DFT results

Crystal; Space group; Method; Result
intermetallic Zr₄FeIr; I422, #97; r2SCAN; enthalpy of formation -0.36 eV per atom
PN4H8Cl; Pbcn; r2SCAN+rVV10; bulk modulus K 18 GPa
ytterbium silicide (YbSi₂); P6/mmm, #191; r2SCAN; DOS at EF 0.41 per eV per atom
intermetallic Zr₃MnRh₂; Cmmm, #65; r2SCAN; "electron occupation of the 4d subshell per zirconium atom 3.0; normalized first moment of the occupied Zr 4d projected density of states about EF -2.59 eV; electron occupation of the 3d subshell per manganese atom 5.7; normalized first moment of the occupied Mn 3d projected density of states about EF -2.52 eV; electron occupation of the 4d subshell per rhodium atom 8.3; normalized first moment of the occupied Rh 4d projected density of states about EF -3.21 eV"
cesium potassium technetium fluoride (CsKTcF₆); P-31c, #163; r2SCAN; μ_0M_s 0.17 T
thallium silver thorium bromide (TlAgThBr₆); P-31c, #163; r2SCAN+rVV10; "electron occupation of the 5f subshell per thorium atom 0.6; mean energy of the filled thorium 5f states measured from the valence band edge -1.76 eV; electron occupation of the 4p subshell per bromine atom 5.3; mean energy of the filled bromine 4p states measured from the valence band edge -2.25 eV"
Rh2Si; Fm-3m; r2SCAN; "average Bader volume of Rh 17.2 Å3; average Bader volume of Si 8.9 Å3"
SrV13O18; P1; r2SCAN+U shifted to the HSE06 gap; "static index of refraction (electronic only) 2.66; high-frequency dielectric constant ε∞ 7.10; refractive index n (λ = 589 nm) 3.60; Δn (long-wavelength limit) 0.332; birefringence at 589 nm 1.780; direct absorption edge (α = 1 μm⁻¹) 1.67 eV"
YMg2Sn2; Cmcm; r2SCAN; "perceptual lightness L* 83; CIELAB a* (+ red, − green) 0.00; b* (CIELAB color) 0.00; C* (CIELAB color) 0.00"
AgCrO₂F₂; P2₁/m, #11; r2SCAN+SOC; "m_orb(Ag) for M ∥ [0.56 0.01 1] 0.009 μ_B; m_orb(Cr) for M ∥ [0.56 0.01 1] -0.028 μ_B; m_orb(Ag) for M ∥ [1 −0.01 −0.15] 0.029 μ_B; m_orb(Cr) for M ∥ [1 −0.01 −0.15] -0.012 μ_B"
2H-LiNbSe₂; P6₃/mmc, #194; r2SCAN; "Nb quadrupolar coupling constant CQ (absolute value) 25.7 MHz; highest Nb NQR frequency 4.29 MHz; EFG Vzz (Se) -3.96 ×10²¹ V/m²; selenium electric field gradient (EFG) asymmetry parameter 0.00"
FeIBr5; C2/c; HSE06; "maximum absolute local magnetic moment on Fe (atomic-sphere integration) 3.85 μ_B; maximum absolute local magnetic moment on Br (atomic-sphere integration) 0.17 μ_B"